- ZrO$_2$, non-polar orthorhombic phase (Pbcn), Mo on 12.5% and compensating vacancies on 6.25% of cation sites, zero pressure, one Zr$_{26}$Mo$_4$O$_{64}$ SQS: r²SCAN+rVV10 average QTAIM atomic charge of Mo 2.88 e, average QTAIM atomic charge of Zr 2.69 e, average QTAIM atomic charge of O -1.27 e
- MoP [P-6m2]: r²SCAN average Bader atomic charge, Mo 0.76 e, average Bader atomic charge, P -0.76 e